Crystal & Symmetry & Case & Theory & Remark & Result \\
\hline
(100) InPd$_{2}$Y$_{2}$ surface & #127 & 3.8 Å thin film & DFT (r2SCAN) & - & surface formation energy 1.37 J/m^2 \\
W$_{6}$NbTa$_{5}$ & #71 & - & DFT (PBEsol) & - & density of electronic states g(E) within roughly 0.4 eV on either side of the Fermi level 0.743 states/eV per atom \\
Mg3TiNi4 & P4/mmm & (110) surface, 8.4 Å film & HISS & doubtful: it includes the strain energy of another functional's geometry & surface formation energy 1.50 J/m^2 \\
Cs4Pd2TeSe3 & Pm & - & DFT (r2SCAN) & - & hole effective mass m$_{h}$* harmonically averaged over directions 0.945 m_e; Hill shear modulus 10.24 GPa; VRH Young's modulus 27.08 GPa; Poisson's ratio (Voigt–Reuss–Hill average) 0.323; polycrystalline P-wave velocity 2.699 km s⁻¹; isotropic aggregate V$_{S}$ 1.381 km s⁻¹ \\
TiWHf$_{2}$C$_{4}$ & #160 & neutral $\mathrm{Ti_{W}}$, 32-atom supercell & r2SCAN+SOC & - & density of electronic states g(E) within roughly 0.4 eV on either side of the Fermi level 0.217 states/eV per atom \\
Ga$_{4}$Ir$_{2}$Sc & #166 & - & DFT (r2SCAN) & - & V/N 16.0 Å3/atom \\
TiPtNiZn & I-4m2 & - & DFT (PBEsol) & without LO-TO splitting & top zone-centre optical mode 280 cm⁻¹ \\
In4P3As & P3m1 & neutral In interstitial, 32-atom cell, from the pure elements & DFT (r2SCAN) & doubtful & E$_{f}$ 2.85 eV \\
Al$_{3}$CuZr$_{3}$Ge$_{2}$ & #189 & neutral $\mathrm{Al_{Ge}}$, 27-atom supercell & rev-vdW-DF2 & - & density of electronic states g(E) within roughly 0.4 eV on either side of the Fermi level 0.401 states/eV per atom \\
(010) CdMgTe$_{2}$ surface & #12 & 6.3 Å thin film & hybrid DFT (HSE06) & doubtful: it includes the strain energy of another functional's geometry & surface formation energy 0.54 J/m^2 \\
BiAs$_{3}$S$_{6}$ & #11 & - & r2SCAN+D3(BJ) & - & lattice parameter along the a axis 11.28 Å; b lattice parameter 3.681 Å; c lattice constant 11.50 Å; ρ 4.596 g/cm3; mean nearest-neighbour distance 2.408 Å; conventional unit cell angle β 108.8 ° \\
(110) Pd$_{5}$Rh surface & #123 & 7.7 Å thin film & DFT (r2SCAN) & - & E$_{vac}$ − E$_{F}$ 5.10 eV \\
SrTeH$_{2}$F$_{4}$ & #2 & - & DFT (PBEsol) & - & ΔE$_{f}$ -1.70 eV per atom \\
(010) Nb$_{2}$Ti$_{2}$CN$_{3}$ surface & #12 & 7.6 Å thin film & DFT (r2SCAN) & - & surface formation energy 2.94 J/m^2 \\
Hf2MnIr & Fm-3m & Ni substituting for Ir, 1 in 8 & DFT (r2SCAN) & doubtful & net spin magnetisation per cell 1.761 μB; largest single-site spin moment (m$_{max}$) 0.870 μB \\
AlGa$_{7}$P$_{2}$Sb$_{6}$ & #8 & - & DFT (PBEsol) & - & computed gap between the highest occupied and lowest unoccupied levels 0.000 eV \\
Cu$_{10}$ZrSr & #47 & $\mathrm{Ag_{Cu}}$ (site 2 of 5), 1-in-20 replacement & MACE-MPA-0 (machine-learned potential) & - & energy of substitution -0.06 eV \\
(010) Hg$_{5}$SeTe$_{4}$ surface & #8 & 6.8 Å thin film & PBEsol+D3 & - & electron affinity χ 4.01 eV \\
Ti$_{3}$LaBa$_{2}$O$_{9}$ & #10 & $\mathrm{Mo_{Ti}}$ (site 2 of 2), 1-in-6 replacement & DFT (r2SCAN) & - & density of electronic states g(E) within roughly 0.4 eV on either side of the Fermi level 0.155 states/eV per atom; spin polarization around the Fermi energy -49.39 %; net spin magnetisation per cell 2 μB; largest single-site spin moment (m$_{max}$) 1.411 μB \\
Bi$_{2}$SnIn$_{9}$ & #123 & neutral $\mathrm{Va_{In}}$ (site 4 of 4), 24-atom supercell & DFT (PBEsol) & - & density of electronic states g(E) within roughly 0.4 eV on either side of the Fermi level 0.517 states/eV per atom \\
BiAuSr$_{2}$ & #123 & neutral $\mathrm{Va_{Au}}$, 32-atom supercell & DFT (r2SCAN) & - & mean outward relaxation of the nearest neighbours around the defect 0.109 Å; largest host-atom relaxation distance 0.347 Å \\
SnGaMg$_{5}$ & #123 & $\mathrm{Cd_{Ga}}$, 1-in-8 replacement & AM05 & doubtful & density of electronic states g(E) within roughly 0.4 eV on either side of the Fermi level 0.295 states/eV per atom \\
Y8P3Se4S & R-3m & neutral Se interstitial, 32-atom cell & MVS & - & density of electronic states g(E) within roughly 0.4 eV on either side of the Fermi level 0.302 states/eV per atom \\
Ga$_{2}$Rh$_{3}$La & #191 & $\mathrm{Hg_{Ga}}$, x_Hg = 16.7% & DFT (PBEsol) & - & density of electronic states g(E) within roughly 0.4 eV on either side of the Fermi level 0.536 states/eV per atom \\
(11$\bar{2}$0) AlInSc surface & #187 & 7.0 Å thin film & N12-SX & - & computed band gap 0.00 eV \\
(10$\bar{1}$0) Zn$_{4}$Sc$_{2}$MgCa surface & #166 & 4.1 Å thin film & r2SCAN+rVV10 & - & E$_{vac}$ − E$_{F}$ 3.29 eV \\
FeCsI$_{2}$Br & #12 & - & SevenNet-l3i5 (machine-learned potential) & doubtful: it relaxed to a cell whose proportions differ from the given one's by over 8% & maximum zone-centre vibrational frequency of the computational cell 245.8 cm⁻¹ \\
calcium tungsten oxide & #141 & $\mathrm{Nb_{W}}$, 1-in-6 replacement & CAM-B3LYP & - & computed width of the largest electronic gap close to E$_{F}$ 5.349 eV; computed gap between the highest occupied and lowest unoccupied levels 3.374 eV; net spin magnetisation per cell 1 μB; largest single-site spin moment (m$_{max}$) 0.264 μB \\
TaHf$_{2}$S$_{5}$Te & #156 & neutral $\mathrm{Hf_{Ta}}$, 36-atom supercell & r2SCAN+D3(BJ) & doubtful & density of electronic states g(E) within roughly 0.4 eV on either side of the Fermi level 0.305 states/eV per atom \\
PtTi$_{6}$Ge$_{2}$ & #189 & neutral $\mathrm{Va_{Ti}}$ (13-fold site), 27-atom supercell, elemental reference states & DFT (r2SCAN) & - & E$_{f}$ 3.11 eV \\
TiMn2O6 & P-31m & - & MACE-MPA-0 (machine-learned potential) & not the ground state & bulk modulus B 188 GPa \\
SnIn$_{2}$Rh$_{2}$ & #127 & - & MACE-MPA-0 (machine-learned potential) & - & V/N 19.3 Å3/atom \\